Calculated properties

Within HSE, Re at the Ga position in IGZO in P2/m, No. 10 (with its cations ordered, in its lowest form at each charge) (remark: the supercell may bias an open shell's anisotropy; not checked against measurements) is found to have a biaxial strain coefficient of the formation energy ((001) plane, tensile strain positive) in charge state +2, Fermi energy at the valence-band maximum of 70 meV/% and a first derivative of the defect formation energy with respect to tensile strain, [100] uniaxial stress, q = +2, Fermi level pinned at the top of the valence band of 4 meV/%. Ru at the Al position in sapphire (alumina) (in its lowest form at each charge) was studied in r²SCAN (remark: the supercell may bias an open shell's anisotropy; not checked against measurements), where its dE_f/dε for biaxial strain in the (001) plane, tension positive, q = 0 equals -169 meV/% and its formation energy change per unit tensile strain under [100] uniaxial stress, defect charge 0 equals -60 meV/%. Within HSEsol, Ti at the Hf position in monoclinic hafnium oxide in P2₁/c, No. 14 (in its lowest form at each charge) (remark: the supercell may bias an open shell's anisotropy; not checked against measurements) is found to have a biaxial strain coefficient of the formation energy ((001) plane, tensile strain positive) in charge state +1, Fermi energy at the valence-band maximum of 105 meV/% and a first derivative of the defect formation energy with respect to tensile strain, [100] uniaxial stress, q = +1, Fermi level pinned at the top of the valence band of 52 meV/%.